amorphous HfO2 with 6.7 OH per nm², reaction O-H* + HfCl4 → O-HfCl3* + HCl at a full inhibitor layer of methanethiol (bound by MeSH + OH* → CH3S* + H2O; 3.3 per nm²), 1.19 nm² cell, gas at 10 Pa
functional: transition-state theory on HSE06-D3(BJ)//r2SCAN+rVV10
remark: not checked against measurements; one patch of a glass that a learned potential made; with estimated vibrations
log10(r$_{net}$ / s⁻¹) per site at 150 °C, competing reactions neglected: 4.2
log10(r$_{net}$ / s⁻¹) per site at 250 °C, competing reactions neglected: 4.1
log10(r$_{net}$ / s⁻¹) per site at 350 °C, competing reactions neglected: 4.1

pristine Cu(111), reaction C2H5S* → C2H5* + S* at a full inhibitor layer of diethyl disulfide (bound by Et2S2 → 2 C2H5S*; 2.7 per nm²), A = 1.48 nm² per cell
functional: r2SCAN+rVV10
remark: this method missed its lab check on layers' densities and losses; the products may lie far above their lowest places
reaction energy before product desorption: 0.26 eV

methyl-terminated amorphous SiO$_{2}$ with residual OH (2.8 Si-CH$_{3}$ and 1.4 OH per nm²), a model of SiOCH, reaction O-H* + Ni(dmap)2 → O-Ni(dmap)* + Hdmap (Ni(dmap)2 = bis(1-dimethylamino-2-propoxo)nickel) at a full inhibitor layer of (dimethylamino)trimethylsilane (bound by SiMe3(NMe2) + H* → SiC3H9* + C2H7N; 0.7 per nm²), 1.45 nm² supercell, gas pressure 10 Pa
functional: transition-state theory on optB88-vdW//r2SCAN+rVV10
remark: not checked against measurements; an unconfirmed saddle; one patch of a glass that a learned potential made; the slab may have a lower form; with estimated vibrations
Arrhenius E$_{a}$ of the reaction from the adsorbed state at 250 °C: 1.10 eV
log10(k/s⁻¹) from the adsorbed state at 250 °C: 3.6
log10 of the reverse rate constant in s⁻¹ at 250 °C: 10.1
log10 of the reaction probability at 250 °C: -7.0

pristine Ru(0001), reaction [C6H17N2Si]* + HfCp2Me2 → Me* + [C6H17N2Si]Hf(C5H5)2Me* (HfCp2Me2 = bis(cyclopentadienyl)dimethylhafnium) at a full inhibitor layer of bis(dimethylamino)dimethylsilane (bound by SiMe2(NMe2)2 → SiC6H17N2* + ½ H2; 1.9 per nm²), less one molecule per cell,, 1.57 nm² supercell, gas pressure 10 Pa
functional: transition-state theory on optB88-vdW//r2SCAN+rVV10
remark: not checked against measurements; from a constrained structure, not a true saddle; with estimated vibrations
log10(k/s⁻¹) from the adsorbed state at 250 °C: -4.1

TiN(111), with a full layer of NH in the places of the next N, reaction Ru(tmm)(CO)3 → Ru(tmm)(CO)2* + CO (Ru(tmm)(CO)3 = tricarbonyl(trimethylenemethane)ruthenium), 0.93 nm² cell
functional: r2SCAN+rVV10
net Bader charge of the reacting N atom at the TS: -1.46 e
net Bader charge of the reacting H atom at the TS: 0.38 e
net Bader charge of the reacting Ru atom at the TS: 0.75 e
net Bader charge of the reacting C atom at the TS: 1.14 e

bare W(110), reaction MoO2(acac)2 → C10H13MoO6* + H* (by C-H scission; MoO2(acac)2 = bis(acetylacetonato)dioxomolybdenum) at a full inhibitor layer of acetylacetone (enol) (bound by Hacac → C5H7O2* + ½ H2; 2.7 per nm²), less one molecule per cell,, 1.48 nm² cell, gas at 10 Pa
functional: transition-state theory on rev-vdW-DF2//r2SCAN+rVV10
remark: not checked against measurements; with estimated vibrations
Arrhenius E$_{a}$ of the reaction from the adsorbed state at 250 °C: 0.49 eV
log10(k/s⁻¹) from the adsorbed state at 250 °C: 8.4
log10 of the reverse rate constant in s⁻¹ at 250 °C: 8.4
log10 of the reaction probability at 250 °C: 0.0